Simulation summary

[r²SCAN+rVV10] (101)-oriented alpha-cristobalite SiO2 with 4.9 Q3 Si-OH surface sites per nm², band of the O-H stretch of OH bonded to Hf (the highest in wavenumber of 3 such; one mode per cell) at the reacting site before the step Hf-O-H* + SiCl4 → Hf-O-SiCl3* + HCl (earlier: HfCl4 binds at O-H and loses Cl as HCl, then H2O replaces the grafted group's Cl with OH, releasing HCl (three times)), 1.6 nm² per periodic cell: mean length of the stretching bonds = 0.954 Å, Cartesian force constant between the bond's two atoms (along the bond) = 53.3 eV/Å²
[r²SCAN+rVV10] hydrogen-terminated silicon (111) with one hydrogen atom on every surface atom, band of the C-H stretch of CH2 bonded to C and N (the lower in wavenumber of 2 such; 3 modes per cell) at the reacting site after the step Si-H* + Hf(NEtMe)4 → Si-Hf(NEtMe)3* + HNEtMe, 1.2 nm² per periodic cell (remark: the product may have lower forms): mean length of the stretching bonds = 1.102 Å, Cartesian force constant between the bond's two atoms (along the bond) = 27.0 eV/Å²